Computed values

CdIn (R-3m); r2SCAN; V/N 24.0 Å^3/atom
MgNiPdSb (P4/nmm); r2SCAN; magnetic moment 0.00 Bohr magnetons per atom
Rb3As4OBr2Cl4F7 (P1); HSE06; enthalpy of formation -1.79 eV/atom
Ti₂Zn₃Al₃ (Pmmm, no. 47); PBEsol; magnetic moment 0.00 Bohr magnetons per atom
Sn₅TeS₄ (Cmc2₁, no. 36); r2SCAN; enthalpy of formation -0.42 eV/atom
Mg₆ZrS₈ (P3̄m1, no. 164); HSE06; calculated VBM–CBM gap 2.75 eV
ScIr₃B₄ (P6₃/m, no. 176); r2SCAN; G 115 GPa; Young's modulus (Y) 304 GPa
Ti₆Si₂B (P6̄2m, no. 189); a calculation of the electrons' pair interaction (RPA screening on LDA's bands); screened Coulomb interaction parameter μ 0.23
Ti3Be4C5 (R-3m); r2SCAN; calculated VBM–CBM gap 0.00 eV
SnO(100) (P2₁3, no. 198); r2SCAN; surface formation energy 0.45 J m⁻²
Ce₂NbCo₂ (Immm, no. 71); revTPSS; mass per unit volume 8.71 g/cm3; DOS(E_F) 1.95 per eV per atom
GeSeS (P21/c), gap: HSE06, wavelength: 193, period: 100, width: 30, height: 150; r²SCAN with the gap of HSE06, with independent particles; index of refraction of the film at 193 nm 2.39; imaginary part of the film's refractive index at 193 nm 1.52